First-principles data

gaseous MoBr(CO)4, name: bromotetracarbonylmolybdenum; ωB97M-V//ωB97X-D3(BJ) (remark: not checked against measurements); ionization energy without geometry relaxation: 8.32 eV; E(neutral) − E(anion) with both at the neutral equilibrium geometry: 2.98 eV; EA_ad: 3.30 eV; negative-ion vertical detachment energy: 3.71 eV
gaseous BMe(NMe2), name: (dimethylamido)(methyl)boron; PBE0-D3(BJ)//ωB97X-D3(BJ) (remark: not checked against measurements); ionization energy without geometry relaxation: 7.05 eV; adiabatic ionization energy: 5.74 eV
gaseous Rh(N2), name: (dinitrogen)rhodium; r2SCAN-D4//ωB97X-D3(BJ) (remark: not checked against measurements); ionization energy without geometry relaxation: 7.54 eV; adiabatic ionization energy: 7.57 eV; E(neutral) − E(anion) with both at the neutral equilibrium geometry: 0.95 eV; EA_ad: 1.22 eV; negative-ion vertical detachment energy: 1.21 eV
gaseous GaMe2(NC4H8), name: dimethyl(pyrrolidino)gallium; PBE0-D3(BJ)//ωB97X-D3(BJ); ionization energy without geometry relaxation: 7.64 eV
gaseous Ni(CO)3(CNMe), name: tricarbonyl(methyl isocyanide)nickel; ωB97M-V//ωB97X-D3(BJ) (remark: not checked against measurements; the double hybrid and the other functionals disagree); ionization energy without geometry relaxation: 7.43 eV
gaseous InCl(OH2), name: aquachloroindium; ωB97M-V//ωB97X-D3(BJ) (remark: not checked against measurements); ionization energy without geometry relaxation: 9.15 eV; adiabatic ionization energy: 8.57 eV; E(neutral) − E(anion) with both at the neutral equilibrium geometry: 0.07 eV; adiabatic electron affinity (optimised anion fragmented but still loosely held together): 0.48 eV; vertical detachment energy of the anion (weakly bound fragments): 0.94 eV
gaseous Sc(SH)3, name: tris(sulfanyl)scandium; ωB97M-V//ωB97X-D3(BJ) (remark: not checked against measurements); ionization energy without geometry relaxation: 10.03 eV; adiabatic ionization energy: 9.06 eV; E(neutral) − E(anion) with both at the neutral equilibrium geometry: 1.24 eV; EA_ad: 1.59 eV; negative-ion vertical detachment energy: 1.83 eV
gaseous PbH, name: lead monohydride; ωB97M-V//ωB97X-D3(BJ) (remark: not checked against measurements); ionization energy without geometry relaxation: 7.24 eV; adiabatic ionization energy: 7.24 eV; E(neutral) − E(anion) with both at the neutral equilibrium geometry: 0.76 eV; EA_ad: 0.78 eV; negative-ion vertical detachment energy: 0.78 eV
gaseous Si2HCl5, name: pentachlorodisilane; CCSD(T)//ωB97X-D3(BJ); ionization energy without geometry relaxation: 10.61 eV; adiabatic ionization energy: 9.76 eV; EA_ad: 0.99 eV
gaseous SnEt2Cl2, name: dichlorodiethyltin; PBE0-D3(BJ)//ωB97X-D3(BJ) (remark: not checked against measurements); ionization energy without geometry relaxation: 9.51 eV; adiabatic ionization energy: 8.91 eV; EA_ad: 1.12 eV; negative-ion vertical detachment energy: 2.69 eV
gaseous VF3, name: vanadium trifluoride; CCSD(T)//ωB97X-D3(BJ) (remark: not checked against measurements; a large triples correction); ionization energy without geometry relaxation: 10.49 eV; adiabatic ionization energy: 10.11 eV
gaseous Cu(NH2), name: amidocopper; ωB97M-V//ωB97X-D3(BJ) (remark: not checked against measurements); ionization energy without geometry relaxation: 8.38 eV; adiabatic ionization energy: 7.88 eV; E(neutral) − E(anion) with both at the neutral equilibrium geometry: 0.58 eV; EA_ad: 0.62 eV; negative-ion vertical detachment energy: 0.66 eV
gaseous MoClBr4, name: tetrabromochloromolybdenum; r2SCAN-D4//ωB97X-D3(BJ) (remark: not checked against measurements); ionization energy without geometry relaxation: 8.56 eV; E(neutral) − E(anion) with both at the neutral equilibrium geometry: 3.18 eV; EA_ad: 3.96 eV; negative-ion vertical detachment energy: 3.85 eV
gaseous PtMe(cod), name: (1,5-cyclooctadiene)(methyl)platinum; r2SCAN-D4//ωB97X-D3(BJ) (remark: not checked against measurements); ionization energy without geometry relaxation: 6.27 eV; adiabatic ionization energy: 5.92 eV; E(neutral) − E(anion) with both at the neutral equilibrium geometry: 0.44 eV; adiabatic EA with rearrangement of the anion: 1.10 eV; vertical detachment energy of the rearranged negative ion: 2.05 eV
gaseous RuF(OH), name: fluoro(hydroxo)ruthenium; CCSD(T)//ωB97X-D3(BJ) (remark: not checked against measurements); ionization energy without geometry relaxation: 9.92 eV; E(neutral) − E(anion) with both at the neutral equilibrium geometry: 1.69 eV; EA_ad: 1.81 eV; negative-ion vertical detachment energy: 1.91 eV
gaseous RuF, name: ruthenium monofluoride; CCSD(T)//ωB97X-D3(BJ) (remark: not checked against measurements; includes a large, rough spin-orbit shift); ionization energy without geometry relaxation: 8.23 eV; adiabatic ionization energy: 8.14 eV; EA_ad: 1.57 eV
gaseous Hf(NH2)3, name: triamidohafnium; PBE0-D3(BJ)//ωB97X-D3(BJ) (remark: not checked against measurements); ionization energy without geometry relaxation: 5.97 eV; adiabatic ionization energy: 5.79 eV; E(neutral) − E(anion) with both at the neutral equilibrium geometry: 0.09 eV; EA_ad: 0.15 eV; negative-ion vertical detachment energy: 0.35 eV
gaseous AlH2(OSiMe3), name: dihydrido(trimethylsiloxo)aluminium; B2GP-PLYP-D3(BJ)//ωB97X-D3(BJ) (remark: not checked against measurements); ionization energy without geometry relaxation: 10.01 eV; adiabatic ionization energy: 9.09 eV; EA_ad: 0.15 eV; negative-ion vertical detachment energy: 1.11 eV
gaseous RuCpEt(CO), name: carbonyl(cyclopentadienyl)(ethyl)ruthenium; r2SCAN-D4//ωB97X-D3(BJ) (remark: not checked against measurements); ionization energy without geometry relaxation: 7.46 eV; adiabatic ionization energy: 7.03 eV; adiabatic EA with rearrangement of the anion: 0.79 eV; vertical detachment energy of the rearranged negative ion: 1.72 eV
gaseous SiF2I, name: difluoroiodosilyl radical; B2GP-PLYP-D3(BJ)//ωB97X-D3(BJ) (remark: not checked against measurements); ionization energy without geometry relaxation: 9.23 eV; E(neutral) − E(anion) with both at the neutral equilibrium geometry: 1.85 eV; EA_ad: 2.80 eV; negative-ion vertical detachment energy: 3.44 eV
gaseous WF5(NEtMe), name: (ethylmethylamido)pentafluorotungsten; ωB97M-V//ωB97X-D3(BJ) (remark: not checked against measurements); ionization energy without geometry relaxation: 10.03 eV; E(neutral) − E(anion) with both at the neutral equilibrium geometry: 2.30 eV; EA_ad: 2.69 eV; negative-ion vertical detachment energy: 3.12 eV
gaseous SiEtCl, name: chloro(ethyl)silicon; r2SCAN-D4//ωB97X-D3(BJ) (remark: not checked against measurements); ionization energy without geometry relaxation: 8.49 eV; adiabatic ionization energy: 8.09 eV; E(neutral) − E(anion) with both at the neutral equilibrium geometry: 0.87 eV; negative-ion vertical detachment energy: 1.24 eV
gaseous HfCl4(OH2), name: aquatetrachlorohafnium; PBE0-D3(BJ)//ωB97X-D3(BJ) (remark: not checked against measurements); ionization energy without geometry relaxation: 10.84 eV; adiabatic ionization energy: 10.01 eV; E(neutral) − E(anion) with both at the neutral equilibrium geometry: 0.46 eV; EA_ad: 0.92 eV; negative-ion vertical detachment energy: 1.97 eV
gaseous Zr(NH2)2(NMe2), name: diamido(dimethylamido)zirconium; PBE0-D3(BJ)//ωB97X-D3(BJ) (remark: not checked against measurements); ionization energy without geometry relaxation: 5.57 eV; adiabatic ionization energy: 5.50 eV; EA_ad: 0.03 eV; negative-ion vertical detachment energy: 0.25 eV